Calculated properties

AlTi2N (R3m) by HSE06 hybrid DFT → average DOS within approximately ±0.4 eV of the Fermi level 0.341 states/eV per atom
Sc3MgS (Pm-3m) by DFT (PBEsol) → lattice constant a 4.826 Å
Cd2MgSSe2 (010) (Cmc21), 3.6 Å film by r2SCAN meta-GGA → surface energy per unit area 0.4 J m⁻²
platinum disulfide (PtS2) (Pbca), nanosheet, 1 layer by sX-LDA → electron affinity 3.8 eV
KPdH (Cmcm), (100) surface, 5.4 Å film by r²SCAN+SOC → electron affinity 1.7 eV
AsS2 (C2), nanosheet, 3 layers by r²SCAN+D3(BJ) → cleavage energy Ecl 0.3 J m⁻²
Mg2ZrO4 (C2/m) by r2SCAN meta-GGA → electron effective mass m* 0.85 m_e
YBO2Se (100) (Cmc21), 11.2 Å film by vdW-DF → electron affinity 2.4 eV